SrFeIrO5 (P-1) | r²SCAN+U | largest local spin moment inside an integration sphere 3.65 μ_B | stabilization energy of the best altermagnetic state over the best competing magnetic state -46 meV per magnetic atom
FePdTeO6 (C2) | r²SCAN+U | largest local spin moment inside an integration sphere 3.55 μ_B
BiMnIn2S6 (P21/m) | r²SCAN+rVV10 | largest local spin moment inside an integration sphere 3.45 μ_B
FePd2Au2 (I4/mmm) | DFT (r2SCAN) | largest local spin moment inside an integration sphere 3.42 μ_B
CrSbF4 (Pmn21) | r²SCAN+U | largest local spin moment inside an integration sphere 2.75 μ_B | stabilization energy of the best altermagnetic state over the best competing magnetic state -30 meV per magnetic atom
NaFeO2 (Pna21) | r²SCAN+U | largest local spin moment inside an integration sphere 3.70 μ_B | splitting between spin-up and spin-down bands averaged over the top 1 eV of filled states 0.023 eV | average spin splitting in the lowest 1 eV of unoccupied states 0.008 eV | stabilization energy of the best altermagnetic state over the best competing magnetic state 64 meV per magnetic atom; vs expt.: ordered moment 4.2 μB (β, for Fe, 290 K)
ScMn4Si2 (Cmmm) | DFT (r2SCAN) | largest local spin moment inside an integration sphere 3.31 μ_B